Computed values

With PBE, we obtain for CoPt2NiSi4 (space group Pm) (-1% uniaxial strain along [001]) an average DOS within approximately ±0.2 eV of the Fermi level of 0.271 states/eV per atom, a strain-induced change in total energy of 0.884 meV per atom and a stress along the uniaxial loading direction (positive for tension) of -2.004 GPa.
Calculations on monoclinic AgIn2Au3 (space group C2/m, monoclinic) (2 GPa) with rev-vdW-DF2 yield an average volume per atom of 19.5 A^3/atom.